DFT results

| Compound | Symmetry | Functional | Magnetic moment [μB/atom] |
|---|---|---|---|
| Mn6CoRu | Cmmm | r²SCAN | 1.11 |
| GaSiO3 | I4_1/a, No. 88 | r²SCAN | 0.00 |